First-principles data

the gas-phase dissociative electron attachment e⁻ + SeH(vinyl) → Se(vinyl) + H⁻ was studied in PBE0-D3(BJ)//ωB97X-D3(BJ) (remark: not checked against measurements), where its 0 K thermochemical limit for the reaction equals 2.42 eV.
Within r²SCAN+rVV10, MgO in the rock-salt structure with Be occupying 1 of the 16 Mg sites in the cell ((111) film clamped to the lattice of NbN, space group Cm, pseudocubic axes a ≤ b ≤ c) (remark: not checked against measurements; includes local shifts around the defects) is found to have a mean Mg polar displacement ⟨ua⟩ of 0.018 Å, an average Mg polar off-centering along b of 0.024 Å, an average Mg polar off-centering along c of 0.024 Å and an ionic polarization P_ion (nominal charges) of 14.3 μC/cm2.
Within HSE06 ΔSCF on r²SCAN+rVV10 geometries, a C atom (in C3H10NOSi; bonded to 3 H and N; one of 2 alike) of the adsorbed product of the step O-SiMe2(NMe2)* + H2O → O-SiMe(NMe2)(OH)* + CH4 (earlier: SiMe2(NMe2)2 binds at O-H and loses NMe2 as HNMe2) on OH-terminated α-cristobalite SiO2(101) bearing 4.9 single Si–OH groups per square nanometer (surface coverage 0.61 nm⁻²) (remark: its lab check passed, but had no case like this; the product may have lower forms) is found to have a C 1s BE (vs. E_vac of the adsorbate-free surface, one-point calibration to experiment) of 291.08 eV.
Within rev-vdW-DF2, the reaction Cu(cyclo[CCHCHCHCH])(P(CH3)3)* → Cu(P(CH3)3)* + cyclo[CCHCHCHCH]* on Cu(111) (remark: this method missed its lab check; the top lies below the separated reactants or products) is found to have a reaction barrier measured from the adsorbed reactant of 0.72 eV.
Within LAK + Boltzmann transport, C54 TiSi2(001) with 7.6 N atoms per nm², deposited at random and annealed (mean of 2 samples, 157 Å² surface cell, with a the shortest axis and c the longest) (remark: the same calculation in r2SCAN missed its lab check on pure metals; the bare face reconstructs in this cell) is found to have a complement of the specularity parameter, 1 - p (0 for specular scattering) of 0.810, a Δρ·d per surface, thick-film limit, averaged over current directions of 13.26 μΩ cm nm, a Δρ·d per surface, thick-film limit, I ∥ [100] of 14.41 μΩ cm nm and a Δρ·d per surface, thick-film limit, I ∥ [010] of 12.09 μΩ cm nm.
Within r²SCAN, an interstitial Na solute atom in organically modified silicate glass (SiCOH) with two methyl groups to every three Si (defect charge +1, energetically preferred site of each cell, arithmetic mean over cells) (remark: this method missed its lab check; the glass is a bond-switching model) is found to have a NN distance around Na of 2.34 Å.
Within LDA, antipolar orthorhombic (Pbca) HfO2 with Gd on 12.5% of the cation sites and compensating vacancies on 3.12% of the O sites (stress-free, one quasi-random Hf28Gd4O62 cell) (remark: not checked against measurements) is found to have an E − E_Pca2_1 of -2.3 meV per formula unit.
Within GGA-PBEsol, kotulskite (PdTe) (space group P63/mmc, #194) (r2SCAN lattice parameters and atomic positions) is found to have a (ρ₀λ)_a, constant mean free path of 13.6 ×10⁻¹⁶ Ω m², a (ρ₀λ)_c, constant mean free path of 7.57 ×10⁻¹⁶ Ω m² and a product of bulk resistivity and electron mean free path ρ0λ (constant λ, conductivity averaged over directions) of 10.7 ×10⁻¹⁶ Ω m².